Simulation summary

ScGaGeSiO7 (P1) by SevenNet-l3i5 (machine-learned potential) (remark: doubtful: the cell and its end members may not have kept one structure) → energy of mixing from Sc2GeSiO7 and Ga2GeSiO7 in the Cm structure 9.119 meV/atom